DFT results

DFT-r2SCAN predicts that the (010) surface of In5N2As2Sb in Cm (6.0 Å film) has an electron affinity (EA) of 4.22 eV.

DFT-HSE06 gives the BaMgBiH(100) surface in #129 (4.7 Å thin film) an electron affinity (EA) of 1.74 eV.

DFT-PBEsol predicts that the Pb2Ti3O8(110) surface in #12 (5.3 Å thin film) has an electron affinity (EA) of 2.90 eV.

DFT-HSE06 gives the fluorite-type RaF2(110) surface (6.7 Å thin film) an electron affinity (EA) of 0.71 eV.

BEEF-vdW predicts that a nanosheet of Pb5SnSe6 in #38 (2L) (remark: doubtful) has an electron affinity (EA) of 3.29 eV.

DFT-HSE06 gives the (11-20) surface of MgCN2 in P63/mmc (6.5 Å film) an electron affinity (EA) of 1.68 eV.

SG4 predicts that the (11-20) surface of CsClF6 in R-3m (5.7 Å film) has an electron affinity (EA) of 4.37 eV.

HSE12s gives the (100) surface of Ca3N2 in C2/m (4.9 Å film) an electron affinity (EA) of 2.13 eV.

DFT-r2SCAN gives the AgTl3Te2(010) surface in #14 (11.1 Å thin film) an electron affinity (EA) of 3.68 eV.

HSE12s predicts that a neutral Te-on-Se antisite in a sheet of In2TeSe (36-atom cell) (remark: doubtful) has an electron affinity (EA) of 4.18 eV.

DFT-PBEsol gives the (100) surface of Li2SrAsH in Cmcm (4.2 Å film) an electron affinity (EA) of 2.01 eV.

r2SCAN+D3(BJ) gives a nanosheet of ordered PtS0.5Se1.5 in #8 (1-layer slab) (remark: doubtful) an electron affinity (EA) of 4.59 eV.

DFT-HSE06 gives a nanosheet of ordered AuBr0.5I0.5 (remark: doubtful) an electron affinity (EA) of 2.55 eV.

DFT-PBEsol gives the In2TeS4(100) surface in #87 (7.3 Å thin film) an electron affinity (EA) of 4.20 eV.

r2SCAN+SOC predicts that the MgPbF6(11-20) surface in #148 (5.3 Å thin film) has an electron affinity (EA) of 6.49 eV.

DFT-PBEsol gives the (001) surface of Tl2HgBr4 in C2/m (7.4 Å film) an electron affinity (EA) of 3.41 eV.

DFT-r2SCAN predicts that the ordered Cd0.5Zn0.5O(010) surface in #33 (6.9 Å thin film) has an electron affinity (EA) of 4.75 eV.

r2SCAN+D3(BJ)-ATM predicts that the SrScAgSeTe2(010) surface in #63 (14.1 Å thin film) has an electron affinity (EA) of 2.12 eV.

HSE12s gives the (11-20) surface of MgCuAs in P3m1 (4.1 Å film) an electron affinity (EA) of 3.82 eV.

DFT-r2SCAN gives the CsNiI3(10-10) surface in #194 (13.7 Å thin film) (remark: not the ground state) an electron affinity (EA) of 3.66 eV.

DFT-PBEsol predicts that the ordered Cd0.2Hg0.8S0.4Se0.6(100) surface in #119 (4.3 Å thin film) has an electron affinity (EA) of 4.16 eV.

DFT (LDA) predicts that a nanosheet of VTeSe4 in #2 (1-layer slab) has an electron affinity (EA) of 4.97 eV.

DFT-r2SCAN predicts that a neutral O vacancy (next to 1 Cr and 2 Pd) in a sheet of CrPd2O6 (27-atom cell) (remark: doubtful: the run may have ended in a false, metastable or unconverged electronic or spin state) has an electron affinity (EA) of 7.30 eV.

DFT-PBEsol predicts that the Ag2CdSiS4(100) surface in #121 (5.5 Å thin film) has an electron affinity (EA) of 3.56 eV.

DFT-r2SCAN predicts that the IrIn2O6(001) surface in #136 (9.8 Å thin film) has an electron affinity (EA) of 4.68 eV.

PBEsol+D3 gives a (110) film of In2PSb (about 9 Å thick, with As for the outermost P) an electron affinity (EA) of 3.73 eV.

DFT-HSE06 predicts that the Rb2PdO2(010) surface in #71 (6.1 Å thin film) has an electron affinity (EA) of 0.64 eV.

DFT-HSE06 gives the (100) surface of BaSiTe3 in P-1 (16.9 Å film) an electron affinity (EA) of 3.27 eV.

r2SCAN+rVV10 predicts that a nanosheet of MoSSe in #58 (3L) has an electron affinity (EA) of 4.15 eV.

LAK predicts that the Pb4SnSSe4(110) surface in #87 (13.5 Å thin film) has an electron affinity (EA) of 3.17 eV.

DFT (LDA) predicts that a (010) film of Hg3ZnS4 (about 8 Å thick (on the ordered crystal's own axes), with Te for the outermost S) has an electron affinity (EA) of 4.17 eV.

DFT-r2SCAN gives the (100) surface of Pb2SeTe in Pmmn (4.4 Å film) an electron affinity (EA) of 3.35 eV.